compound & symmetry & theory & average electron effective mass [m₀] \\
\hline
Al2 K1 Nb1 O6 & No. 146 & r2SCAN+D3(BJ) & 2.04 \\